Simulation summary

The reaction TiBr4 → TiBr3* + Br* at a full inhibitor layer of aniline (bound by aniline → C6H6N* + ½ H2; 1.9 per nm²), less one molecule per cell, on clean (0001) facet of Ru (1.57 nm² cell) was studied in r2SCAN+rVV10 (remark: not checked against measurements; from a constrained structure, not a true saddle), where its TS energy relative to separated reactants equals -4.21 eV and its ΔE_TS, inhibited minus uninhibited surface, each at its best site equals 0.14 eV.
The reaction O-H* + HfCp(NMe2)3 → O-Hf(C5H5)(NMe2)2* + HNMe2 (HfCp(NMe2)3 = (cyclopentadienyl)tris(dimethylamido)hafnium) at a full inhibitor layer of 1-octanethiol (bound by OctSH + OH* → C8H17S* + H2O; 4.2 per nm²) on amorphous HfO2 with 6.7 OH/nm² (1.19 nm² cell) was studied in r2SCAN+rVV10 (remark: not checked against measurements; from a constrained structure, not a true saddle; one patch of a glass that a learned potential made), where its TS energy relative to separated reactants equals 11.91 eV, its surface reaction barrier starting from the adsorbed state equals 12.62 eV and its ΔE_TS, inhibited minus uninhibited surface, each at its best site equals 13.64 eV.
Within r2SCAN+rVV10, the reaction MoO2Cl2 → MoO2Cl* + Cl* at a full inhibitor layer of butanethiol (bound by BuSH → C4H9S* + ½ H2; 5.0 per nm²), less one molecule per cell, on Mo(110) with a (2×1) overlayer of 0.5 ML O in threefold hollow sites (1.82 nm² cell) (remark: not checked against measurements; from a constrained structure, not a true saddle; the reference layer relaxed to a lower form; the top may be a constrained point on the way into the layer) is found to have a TS energy relative to separated reactants of -0.30 eV and a ΔE_TS, inhibited minus uninhibited surface, each at its best site of 1.83 eV.
The reaction Mo(C6H6)2 → C12H11Mo* + H* (by C-H scission) at a full inhibitor layer of butanethiol (bound by BuSH → C4H9S* + ½ H2; 6.1 per nm²) on clean (110) facet of W (1.48 nm² cell) was studied in optB88-vdW//r2SCAN+rVV10 (remark: not checked against measurements; a structure isn't fully relaxed; from a constrained structure, not a true saddle; the inhibitors move aside, over an unknown barrier), where its TS energy relative to separated reactants equals 6.27 eV and its ΔE_TS, inhibited minus uninhibited surface, each at its best site equals 9.13 eV.
The reaction MoO2Cl2 → MoO2Cl* + Cl* at a full inhibitor layer of 2,2,6,6-tetramethyl-3,5-heptanedione (enol) (bound by Hthd → C11H19O2* + ½ H2; 1.7 per nm²) on clean TiN(100) surface (1.78 nm² cell) was studied in optB88-vdW//r2SCAN+rVV10 (remark: not checked against measurements; its electronic state is in doubt; the top may be a constrained point on the way into the layer), where its TS energy relative to separated reactants equals -1.14 eV and its ΔE_TS, inhibited minus uninhibited surface, each at its best site equals 2.34 eV.
The reaction MoO2Cl2 → MoO2Cl* + Cl* at a full inhibitor layer of (dimethylamino)trimethylsilane (bound by SiMe3(NMe2) → SiC5H14N* + ½ H2; 1.9 per nm²) on clean c-TaN(100), distorted (1.54 nm² cell) was studied in rev-vdW-DF2//r2SCAN+rVV10 (remark: not checked against measurements; an unconfirmed saddle; its electronic state is in doubt; the ideal slab's distortion is peculiar to this cell), where its TS energy relative to separated reactants equals -4.84 eV and its ΔE_TS, inhibited minus uninhibited surface, each at its best site equals 0.07 eV.
The reaction [C4H9S]* + Ru(EtCp)2 → EtCp* + [C4H9S]Ru(EtCp) (Ru(EtCp)2 = bis(ethylcyclopentadienyl)ruthenium) at a full inhibitor layer of butanethiol (bound by BuSH + OH* → C4H9S* + H2O; 5.8 per nm²), less one molecule per cell, on hydroxylated hexagonal La2O3(0001), with 10.0 OH per nm² (1.20 nm² cell) was studied in r2SCAN+rVV10 (remark: not checked against measurements; from a constrained structure, not a true saddle; other bonds change too; the slab has a lower form; the surface has many forms, and lower ones may exist), where its TS energy relative to separated reactants equals 5.57 eV and its surface reaction barrier starting from the adsorbed state equals 6.37 eV.
The reaction O-[C3H9Si]* + Ru(EtCp)(NC4H4) → O-Ru(NC4H4)* + [C3H9Si]EtCp (Ru(EtCp)(NC4H4) = (ethylcyclopentadienyl)(pyrrolyl)ruthenium) at a full inhibitor layer of (dimethylamino)trimethylsilane (bound by SiMe3(NMe2) + H* → SiC3H9* + C2H7N; 2.8 per nm²), less one molecule per cell, on amorphous SiO2 with 4.1 OH per nm² (1.45 nm² cell) was studied in r2SCAN+rVV10 (remark: not checked against measurements; a higher saddle may lie on the way; from a constrained structure, not a true saddle; one patch of a glass that a learned potential made; the slab has a lower form), where its TS energy relative to separated reactants equals 3.17 eV and its surface reaction barrier starting from the adsorbed state equals 3.91 eV.
Within optB88-vdW//r2SCAN+rVV10, the reaction Hf(NMe2)4 → Hf(NMe2)3* + NMe2* (Hf(NMe2)4 = tetrakis(dimethylamido)hafnium) at a full inhibitor layer of aniline (bound by aniline → C6H6N* + H*; 2.7 per nm²), less one molecule per cell, on pristine NiSi(010) in the Pnma setting, where b is the smallest lattice parameter (1.13 nm² cell) (remark: not checked against measurements; an unconfirmed saddle; the slab has a lower form) is found to have a TS energy relative to separated reactants of -0.53 eV, a surface reaction barrier starting from the adsorbed state of 0.82 eV and a ΔE_TS, inhibited minus uninhibited surface, each at its best site of 1.47 eV.
Within optB88-vdW//r2SCAN+rVV10, the reaction [C2H2N3]* + Ru(EtCp)2 → EtCp* + [C2H2N3]Ru(EtCp)* (Ru(EtCp)2 = bis(ethylcyclopentadienyl)ruthenium) at a full inhibitor layer of 1,2,4-triazole (bound by triazole → C2H2N3* + ½ H2; 5.4 per nm²) on bare Cu(111) (1.48 nm² cell) (remark: not checked against measurements; from a constrained structure, not a true saddle; its electronic state is in doubt) is found to have a TS energy relative to separated reactants of 3.08 eV and a surface reaction barrier starting from the adsorbed state of 4.17 eV.
The reaction O-[C5H13O2Si]* + MoCl5 → O-MoCl4* + [C5H13O2Si]Cl at a full inhibitor layer of trimethoxy(propyl)silane (bound by Si(nPr)(OMe)3 + H* → SiC5H13O2* + CH4O; 2.0 per nm²), less one molecule per cell, on amorphous WO3 with 4.1 OH per nm² (a model of tungsten's native oxide) (1.46 nm² cell) was studied in HSE06-D3(BJ)//r2SCAN+rVV10 (remark: not checked against measurements; an unconfirmed saddle; one patch of a glass that a learned potential made), where its TS energy relative to separated reactants equals 0.23 eV and its surface reaction barrier starting from the adsorbed state equals 1.29 eV.
The reaction [C6H6N]* + Ru(tmm)(CO)3 → [C6H6N]Ru(tmm)(CO)2* + CO (Ru(tmm)(CO)3 = tricarbonyl(trimethylenemethane)ruthenium) at a full inhibitor layer of aniline (bound by aniline + OH* → C6H6N* + H2O; 3.6 per nm²) on w-CoO(0001) with a bridging OH density of 5.7 × 10¹⁴ cm⁻² (Co native oxide model) (1.40 nm² cell) was studied in rev-vdW-DF2//r2SCAN+rVV10 (remark: not checked against measurements; from a constrained structure, not a true saddle; this method nearly closes the oxide's gap), where its TS energy relative to separated reactants equals 3.76 eV and its surface reaction barrier starting from the adsorbed state equals 4.33 eV.